With Stillinger-Weber (force field), we obtain for rhombohedral ordered Cd0.75Zn0.25Se (R3m, rhombohedral) (at 2 GPa) a volume per atom of 25.5 Å3/atom.
With DFT-LDA, we obtain for rhombohedral S3Se3Sn2V (R3, rhombohedral) a mean density of states in a window of roughly ±0.2 eV centred on E_F of 0.307 states/eV per atom.